Calculated properties

Formula; Space group; System; Functional; Remark; Energy relative to the Imm2 order [meV/atom]
Hg3S2Te; Cc; P1 order; DFT (r2SCAN); -; -2.156
Sn₃SSeTe; C2/m; ordered, space group C2, 57% unlike pairs; DFT (r2SCAN); doubtful: the cell's symmetry or starting geometry may have kept it from a lower structure; -3.157
Cd₃S₂Te; Cm; Cm ordering; DFT-PBEsol; -; 0.000